DFT (r2SCAN) predicts that Pb$_{2}$As$_{3}$O$_{6}$Br (P2$_{1}$/m, No. 11) has a number of electrons in occupied 4p states per As atom of 1.7, an arsenic 4p band centre (filled states only, valence band top at zero) of -3.84 eV, a number of electrons in occupied 2p states per O atom of 4.9, an oxygen 2p band centre (filled states only, valence band top at zero) of -3.28 eV, a number of electrons in occupied 4p states per Br atom of 5.5 and a bromine 4p band centre (filled states only, valence band top at zero) of -1.08 eV.
r2SCAN+rVV10 predicts that Ag3VSe2S2 (Cmm2) has an energy offset between the first and second valence bands of 0.00 eV.
r2SCAN + SOC gives C$_{12}$H$_{12}$O$_{6}$P$_{2}$ (P2$_{1}$/c, No. 14) a SOC-induced valence-band spin splitting of 0.00 meV, a spin-splitting parameter α of the valence band of 0.00 eV Å, a SOC-induced conduction-band spin splitting of 0.00 meV and a coefficient α of the linear-in-k spin splitting in the conduction band of 0.00 eV Å.
DFT (r2SCAN) gives La$_{3}$Ni$_{2}$Cu$_{2}$Si$_{4}$ (Immm, No. 71) a ρλ along the worst axis of 29.5 ×10⁻¹⁶ Ω m².
DFT (r2SCAN) predicts that Pd$_{9}$PtIn$_{2}$ (P4/mmm, No. 123) has a mean Bader charge on palladium atoms of -0.16 e, a mean Bader charge on platinum atoms of -0.24 e and a mean Bader charge on indium atoms of 0.86 e.
r2SCAN+rVV10 predicts that vanadium diselenide (C2/m, No. 12) has an electronic density of states at the Fermi level N(E$_{F}$) of 0.44 per eV per atom.
DFT (r2SCAN) predicts that SrMgZn$_{2}$Al$_{2}$ (P-3m1, No. 164) has a lightness in the CIE L*a*b* color space of 85, a CIE 1976 a* coordinate of -1, a b* coordinate in CIELAB colour space of -2 and a CIELAB chroma of 2.
DFT (r2SCAN) gives Pd7Cu3 (C2/m) an average volume per atom of 14.0 Å3/atom.